{"formula": "an extra W atom in amorphous Si3N4", "case": "charge +2, mean over cells' lowest sites", "xc": "DFT (r2SCAN)", "remark": "this method missed its lab check; a learned potential made the glass; the guest binds to a flaw of the glass in some cells", "shortest W–X distance (X = any atom) [Å]": 1.97}